First-principles data

SnZnCu4 in No. 216, Sn-site Cd, sublattice concentration 1/4 | r²SCAN+rVV10 (remark: doubtful) | substitution energy 0.3 eV
AgNb6BaO9 in No. 24, two widely spaced dopants | optPBE-vdW (remark: doubtful: it includes the strain energy of another functional's geometry) | interaction energy of the pair (negative for attraction) 0.092 eV
Mg3LaAl8 in P3, neutral Mg-on-Al antisite (site 2 of 4), 36-atom cell, from the pure elements | DFT-PBEsol | defect formation energy 0.4 eV
Be4RbAs3 in No. 123, neutral As vacancy (8-fold site), 64 atoms/cell | PBE0 | net spin moment of the cell 1 μB | largest spin moment on one atom 0.017 μB
Co2Fe7 in No. 164 | DFT-HSE06 | net moment 2.5 μB/atom
MgZrSb, (001) film, about 7 Å thick (on the ordered crystal's own axes), with Lu for the outermost Mg | DFT-r2SCAN | work function 2.7 eV
CaAuCuGe2 in I-4m2 | DFT-PBEsol | density of states within about 0.2 eV of the Fermi level 0.309 states/eV per atom
Nb2TiSb in No. 131, Sb-site Pb, sublattice concentration 1/8 | DFT-HSE06 | density of states within about 0.4 eV of the Fermi level 0.799 states/eV per atom
Mn4CoPt3 in Pmmm | vdW-DF2 | density of states within about 0.4 eV of the Fermi level 0.744 states/eV per atom | spin polarisation near the Fermi level 0.88 % | largest spin moment on one atom 3.579 μB
Ta2CuO6 in No. 2, (100) surface, 3.6 Å thick layer | r²SCAN+rVV10 (remark: not the ground state) | electron affinity 5.3 eV
BaCaZn2Ge2 in P-3m1 | PET-OMAD-S (machine-learned potential) | shear modulus (Hill average) 34.97 GPa | Young's modulus (Hill average) 83.86 GPa | elastic constant C11 124.4 GPa | elastic constant C12 22.19 GPa | elastic constant C13 29.02 GPa | elastic constant C33 47.59 GPa
Al2Fe3Si in No. 194 | DFT-r2SCAN | volume 12 Å³/atom
PtIr3 in No. 166, (11-20) surface, 5.5 Å thick layer | DFT-r2SCAN | surface energy 2.9 J/m2
LaNi2Ga in R-3m | SG4 | density of states within about 0.4 eV of the Fermi level 0.710 states/eV per atom
TaNb3Ni4Pt4 in Pmm2 | DFT-PBEsol | mean distance from Ta to its 12 nearest neighbours 2.703 Å
MoSTe in No. 187, neutral S on the Te site, 54 atoms/cell | r²SCAN+rVV10 | mean outward shift of the defect site's first shell of neighbours -0.033 Å | largest shift of a host atom 0.089 Å
CuNb3 in No. 129 | DFT-r2SCAN | density of states within about 0.4 eV of the Fermi level 0.837 states/eV per atom
Ti2AlKO6 in No. 15, (110) surface, 13.5 Å thick layer | DFT-PBEsol | electron affinity 2.2 eV
Ba2Au2Al6Si3 in I4mm | r²SCAN+SOC | density of states within about 0.4 eV of the Fermi level 0.300 states/eV per atom
ordered CaMg1.5Zn0.5 in No. 194, (10-10) surface, 10.6 Å thick layer | OFR2 | density of states within about 0.2 eV of the Fermi level 0.806 states/eV per atom
Sr3Ba11 in No. 12, Sr-site Ca (12-fold site), sublattice concentration 1/6 | DFT (LDA) | density of states within about 0.4 eV of the Fermi level 1.822 states/eV per atom
yuanjiangite (SnAu), Au-site Ru, sublattice concentration 1/16 | DFT-PBEsol | density of states within about 0.4 eV of the Fermi level 0.370 states/eV per atom
A15 IrNb3, Nb-site Lu, 8.33% Lu-doped | DFT-r2SCAN | lattice constant a 5.178 Å | mean distance from the doped site to its 14 nearest neighbours 3.033 Å | change in volume per atom 1.690 %
GaI2 in No. 12, Ga-site Ge, sublattice concentration 1/8 | optB88-vdW (remark: doubtful: it includes the strain energy of another functional's geometry) | substitution energy 1.1 eV